{"compound": "free-standing fluorite-type CeO2 (Fm-3m) nanosheet with (111) faces and 6 cation layers", "system": "1×2 cell, bare, 1 Hf_Ce per 102 Å² cell, dopants in the second cation layer", "method": "PBEsol on r2SCAN+rVV10 geometries", "remark": "not checked against measurements", "solution energy (taking up monoclinic HfO2 and giving off fluorite CeO2) [eV per Hf]": 0.716, "change on doping in the vacuum-level step (face near the dopants minus far face) [eV]": 0.00}
{"compound": "monoclinic (P21/c) Hf0.5Zr0.5O2 with Al on 12.5% of the cation sites and Mo on 6.25% of the cation sites", "system": "stress-free, one quasi-random Hf13Zr13Al4Mo2O64 cell", "method": "DFT-LDA", "remark": "not checked against measurements", "energy relative to the polar Pca21 phase [meV per formula unit]": -56.9}
{"compound": "tetragonal TiTaN2", "space_group": "I41/amd", "system": "migration of the germanium interstitial, atomically ordered alloy", "method": "r2SCAN meta-GGA", "Bader charge of Ge (in the lowest state) [e]": -0.59, "magnetic moment of Ge (in the lowest state) [μB]": 0, "relaxation volume (in the lowest state) [Å³]": 26.4, "shortest Ge-N distance (in the lowest state) [Å]": 1.82}
{"compound": "aqueous cleavage of the B-O bond of [BF3-OH]⁻ by HF with H3O⁺", "system": "explicit solvation by 3 extra waters, 1 molar etchant in preassociated form, direct channel, not via an adduct", "method": "ωB97M-V/SMD//B3LYP-D4", "remark": "this method missed its lab check", "log10 of the Eyring rate per bond in s⁻¹ (25 °C, 1 mol/L of preassociated etchant)": -1.4}
{"compound": "bixbyite In2O3", "space_group": "Ia-3", "system": "Al on In's site next to Mo on In's site, charge +2, spin 1/2, on the In site with 6 O at a mean 2.18 Å and the In site with 6 O at a mean 2.19 Å, about C1 symmetry, nucleus: In with 6 O at 2.11 to 2.28 Å, 3.38 Å from the atom with the most spin", "method": "DD-PBE0 on HSE06 geometries", "quadrupole coupling eQVzz/h of ¹¹⁵In [MHz]": 139, "net spin on the atom (in its Voronoi cell) [electrons]": 0.011}
{"compound": "initially clean rutile SnO2(110) with 3.1 O atoms per nm² each replaced by 2 Br atoms", "system": "removal of one surface atom as SnBr4(g), simulation cell with a 1.29 nm² cross-section parallel to the surface", "method": "rev-vdW-DF2//r2SCAN+rVV10", "remark": "not checked against measurements; an upper bound; sensitive to the slab's thickness", "removal energy (at the easiest site found, with any ligands taken from the surface) [eV]": 3.32}
{"compound": "bare (001) face of silicon in its (2×1) phase", "system": "reaction GeH3C4H9(g) → GeH2C4H9* + H* (dissociative adsorption) at neighbouring atoms of two dimers in one row (bare Si and bare Si), calculated in a cell of 2.36 square nanometers", "method": "r2SCAN+rVV10", "remark": "not checked against measurements; a state with two lone dangling bonds may have a lower, spin-polarized form", "reaction energy (from the separated reactants to the product) [eV]": -2.48}
{"compound": "zinc-blende gallium(III) arsenide", "system": "beryllium atom occupying a gallium lattice site neighboring a hydrogen interstitial defect, charge 0, atom: Be with 3 As at 2.22 to 2.23 Å, part of the defect", "method": "r2SCAN ΔSCF", "remark": "such values missed their lab check, which had only other elements; one k-point can split like atoms by about 0.3 eV; functionals differ on Be's initial-state shifts", "initial-state part of the Be 1s shift (relative to Be on Ga's site at charge -1) [eV]": 0.49, "final-state (screening) part of the Be 1s shift (relative to Be on Ga's site at charge -1) [eV]": 0.17}
{"compound": "Sn-doped InN (P63mc, 6.25% of In sites substituted, 2.0×10²¹ cm⁻³)", "system": "periodic dopants in charge state q = 0, undoped lattice parameters from r2SCAN, w/o SOC", "method": "HSE06 on r2SCAN geometries", "remark": "not checked against measurements", "band velocity relative to the undoped band's (corrected for the array's band folding, at the Fermi surface)": 1.02, "spectral weight kept by the unfolded band (at the Fermi surface) [%]": 96, "share of the band on Sn (at the Fermi surface) [%]": 4.2, "share of the band on the replaced atom before doping (at the Fermi surface) [%]": 2.5}
{"compound": "tetragonal NbP (niobium phosphide)", "space_group": "I41md", "system": "unsupported (112) film with a thickness of 1.09 nm, made, asymmetric slab of 10 atomic layers, ordered Cl adlayer of 3.4 atoms/nm² on the Nb-terminated top surface, T = 300 K, transport along [1-10]", "method": "PBEsol + non-self-consistent spin-orbit coupling on rescaled r2SCAN geometries", "remark": "not checked against measurements; functionals differ widely on its moments", "ballistic conductance per width (Fermi level shifted by -0.2 eV) [G₀/nm]": 1.71, "ballistic conductance per width (Fermi level shifted by -0.1 eV) [G₀/nm]": 2.24, "ballistic conductance per width (Fermi level shifted by +0.1 eV) [G₀/nm]": 3.49, "ballistic conductance per width (Fermi level shifted by +0.2 eV) [G₀/nm]": 3.76}
{"compound": "α-cristobalite SiO2(101) with 4.9 single silanols per nm²", "system": "band of the O-H stretch of weakly hydrogen-bonded OH bonded to Si (the lower in wavenumber of 2 such; one mode per cell) at the reacting site before the step O-HfI3* + H2S → O-HfI2(SH)* + HI (earlier: HfI4 binds at O-H and loses I as HI), 1.6 nm² cell", "method": "DFT (PBEsol)", "mean length of the stretching bonds [Å]": 0.986}
{"compound": "2H-MoTe2:O (P63/mmc, 6.25% Te-site substitution, [O] = 1.6×10²¹ cm⁻³)", "system": "layered bulk, periodic dopants (q = 0), undoped r2SCAN+rVV10 cell, w/o SOC", "method": "r2SCAN on r2SCAN+rVV10 geometries", "remark": "not checked against measurements", "number of free carriers per dopant in the host's bands": 0.00}
{"compound": "As dangling bond bonded to three Ga in the HfO2/GaAs(110) interfacial region", "system": "1.3 Å into the GaAs from interface 1, the upper (110) face of GaAs against HfO2, total charge +1, reaction: As-H + H in a bond of the channel → bare As + H2", "method": "HSE06 + transition-state theory with a kT/h prefactor", "remark": "one path at one site in one model; the bonds that change differ from those named; not checked against measurements", "log10 of the zero-point-corrected forward rate per second (at 125 °C)": -10.3, "log10 of the zero-point-corrected forward rate per second (at 400 °C)": -0.6}
{"compound": "a-SiO2 with OH:Si = 1:6 (Si36O75H6 cell)", "system": "one NO molecule", "method": "r2SCAN+rVV10", "remark": "not checked against measurements; the glass is a bond-switching model; the search can miss sites where the gas takes an electron or reacts", "solution energy at the lowest site (from the free gas, negative if bound, median over 5 cells) [eV]": -0.36, "solution energy at the lowest site with zero-point energy (from the free gas, negative if bound, median over 5 cells) [eV]": -0.33}
{"compound": "reaction Cu(iPr-amd)* → Cu(CH3CH(CH2)NC(CH3)NCH(CH3)CH3)* + H* on Al-terminated θ-CuAl2(001) precovered with 16.4 H per nm²", "system": "1.83 nm² cell, iPr-amd: N,N'-diisopropylacetamidinate", "method": "harmonic transition-state theory on rev-vdW-DF2", "remark": "this method missed its lab check on clean surfaces' barriers; the surface itself rearranges; the layer rearranges into a higher form than its reference, and a lower one may exist; may include a further rebuilding of the surface; any barrier to entering the layer is left out; may be too fast, as any rise to the separated fragments isn't counted", "log10 of the reaction probability per collision from the gas (300 °C, if the layer doesn't block it)": 0.0}
{"compound": "m-hafnium dioxide", "system": "silicon atom occupying a hafnium lattice site neighboring a silicon atom occupying a hafnium lattice site, charge +1, C1 symmetry, local vibrational mode: the 2nd highest of 2, mainly a stretch of O-Si", "method": "PBEsol at r2SCAN's lattice", "remark": "its lab check passed, but had no case like this", "harmonic wavenumber (96-site cell, one k-point) [cm-1]": 837}
{"compound": "intermediate in the aqueous oxidation of the Si-Si bond of SiF2-Si on an edge of a ten-atom cage cut from silicon and capped with H, as on a (100) face (a cluster model of silicon) by H2O2 with F⁻", "system": "3 further explicit waters, etchant at 1 mol/L, its parts already together, multistep oxidation; at this point: adduct", "method": "B3LYP-D4/C-PCM", "Si-Si distance (bond to the leaving group) [Å]": 2.356}
{"compound": "Si0.5Ge0.5(100)-(2×1) with one H per dimer atom and 4.9 Cl per nm² substituted for H", "system": "recoil ejection of GeCl from the surface, single trajectory, E_recoil = 7.038 eV, GeCl kicked collectively along the outward normal, 2 Ge–Ge + 1 Ge–Si bonds to the surface, Ge depth 2.06 Å below the top atom, cell area 1.22 nm², 0 K", "method": "r2SCAN molecular dynamics", "rise of the GeCl (at 16.19 fs) [Å]": 0.56, "rise of the GeCl (at 31.59 fs) [Å]": 1.03, "rise of the GeCl (at 51.39 fs) [Å]": 1.53, "rise of the GeCl (at 75.59 fs) [Å]": 2.03, "rise of the GeCl (at 101.99 fs) [Å]": 2.51, "rise of the GeCl (at 134.99 fs) [Å]": 3.01}
{"compound": "SiO2-covered Si3N4", "system": "O vacancy (charge +2; 0.2 Å into the amorphous SiO2 from the interface; nearest its centre are Si at 1.6 Å, O at 1.8 Å and O at 1.8 Å) in a stack", "method": "PBEsol on HSE06 geometries", "remark": "atoms' shifts narrowly missed their lab check; one small model of the interface; the defect has rebonded away from its first site", "initial-state Si 2p binding-energy shift caused by the defect (one atom 1.6 Å from the defect's centre) [eV]": 1.77, "initial-state O 1s binding-energy shift caused by the defect (one atom 1.8 Å from the defect's centre, the lower in value of 2 sorts there) [eV]": 1.20, "initial-state O 1s binding-energy shift caused by the defect (one atom 1.8 Å from the defect's centre, the higher in value of 2 sorts there) [eV]": 1.68, "initial-state O 1s binding-energy shift caused by the defect (one atom 2.2 Å from the defect's centre) [eV]": 1.76, "initial-state Si 2p binding-energy shift caused by the defect (one atom 2.5 Å from the defect's centre) [eV]": 1.98, "initial-state N 1s binding-energy shift caused by the defect (one atom 2.7 Å from the defect's centre) [eV]": 1.27}
{"compound": "wurtzite aluminum nitride", "system": "gallium atom occupying an aluminum lattice site neighboring a vacancy on the nitrogen sublattice, charge 0, spin 1/2, about C1 symmetry, nucleus: N with 4 Al at 1.88 to 1.90 Å, 4.79 Å from the atom with the most spin", "method": "DD-PBE0 on HSE06 geometries", "isotropic ¹⁴N hyperfine coupling a [MHz]": 16.9, "axial ¹⁴N hyperfine coupling b (A∥ = a + 2b) [MHz]": 1.76, "quadrupole coupling eQVzz/h of ¹⁴N [MHz]": -0.12, "net spin on the atom (in its Voronoi cell) [electrons]": 0.042}
{"compound": "amorphous multicomponent oxide with In, Ga and Zn cations in a mole ratio of 2:1:3", "system": "O atom (bonded to 1 In and 3 Zn at 1.95 to 2.39 Å), no defects, quench #3", "method": "r2SCAN meta-GGA", "remark": "such values missed their lab check; a learned potential made the glass", "quadrupole coupling C_Q of ¹⁷O [MHz]": -2.29, "field-gradient asymmetry η": 0.61}
{"compound": "NH4⁺-assisted Si–O cleavage by aqueous HF2⁻ in the Si(OSiH3)2(OH)-OH model of SiO2", "system": "extra explicit H2O: 3, etchant: 1 mol/L, preassociated, mechanism: associative, path: alternative to lowest found", "method": "ωB97M-V/SMD//B3LYP-D4", "remark": "this method missed its lab check", "Gibbs energy barrier at 25 °C (largest rise from the reactants or any minimum reached first) [kJ/mol]": 61.7}
{"compound": "Zr(CH3)2* → Zr(CH3)* + CH3* on aluminum-terminated D0₂₃-phase ZrAl3(110)", "method": "harmonic transition-state theory on rev-vdW-DF2", "remark": "this method missed its lab check on barriers; the saddle has no imaginary mode on a rigid slab", "log10 of the forward rate constant in s⁻¹ (200 °C)": 4.1, "log10 of the forward rate constant in s⁻¹ (300 °C)": 6.0, "log10 of the forward rate constant in s⁻¹ (400 °C)": 7.3, "log10 of the backward rate constant in s⁻¹ (300 °C, per site at unit coverages)": 7.7}
{"compound": "cubic boron nitride", "system": "carbon atom occupying a boron lattice site neighboring a vacancy on the boron sublattice, charge 0, spin 1, about Cs symmetry, nucleus: B with 4 N at 1.51 to 1.58 Å, 1.51 Å from the atom with the most spin", "method": "DD-PBE0 on HSE06 geometries", "isotropic ¹¹B hyperfine coupling a [MHz]": -8.34, "axial ¹¹B hyperfine coupling b (A∥ = a + 2b) [MHz]": 1.15, "quadrupole coupling eQVzz/h of ¹¹B [MHz]": -0.52, "net spin on the atom (in its Voronoi cell) [electrons]": -0.007}